Sc2InAl2N5 in Immm, uniaxially strained by +3% along [100] / r2SCAN / longest center-to-vertex distance in the Sc coordination polyhedron: 2.327 angstrom / average transverse strain: -0.568 %
Sc5InN6 in C2/m, +0.5% biaxial strain parallel to (100) / PBEsol / longest center-to-vertex distance in the Sc coordination polyhedron: 2.284 angstrom / out-of-plane strain normal to (100): -0.264 %
YSc6AlN8 in C2/m, uniaxially strained by -0.8% along [001] / PBE / longest center-to-vertex distance in the Sc coordination polyhedron: 2.311 angstrom / average transverse strain: 0.213 %
cryolite-type Na3ScF6, -1% biaxial strain parallel to (001) / PBEsol / longest center-to-vertex distance in the Sc coordination polyhedron: 2.025 angstrom / out-of-plane strain normal to (001): 0.871 %
ScCoSi in Pnma / PBEsol / longest center-to-vertex distance in the Sc coordination polyhedron: 3.285 angstrom
Y2Sc2AlIn3N8 in P2, -0.75% uniaxial strain along [001] / PBE / longest center-to-vertex distance in the Sc coordination polyhedron: 2.353 angstrom / average transverse strain: 0.181 %
Sc4InN5 in Immm, -0.8% biaxial strain in the (010) plane / PBE / longest center-to-vertex distance in the Sc coordination polyhedron: 2.287 angstrom / out-of-plane strain normal to (010): 0.552 %
ScIn2GaN4 in Cm, at a pressure of 5 GPa / PBEsol / longest center-to-vertex distance in the Sc coordination polyhedron: 2.112 angstrom / relative volume change: -3.116 %
Y6ScAlN8 in P2/m, uniaxially strained by +1.5% along [100] / PBEsol / longest center-to-vertex distance in the Sc coordination polyhedron: 2.361 angstrom / average transverse strain: -0.333 %
Ge3Sc2Se3Te3 in C2/m, +0.8% uniaxial strain along [001] / PBE / longest center-to-vertex distance in the Sc coordination polyhedron: 3.049 angstrom / average transverse strain: -0.226 %
ScInSi2O7 in C2, at a pressure of 6 GPa / PBEsol / longest center-to-vertex distance in the Sc coordination polyhedron: 2.131 angstrom / relative volume change: -3.467 %
ScTaO4 in P21/c, -2.4% biaxial strain parallel to (001) / PBE / longest center-to-vertex distance in the Sc coordination polyhedron: 2.230 angstrom / out-of-plane strain normal to (001): 2.403 %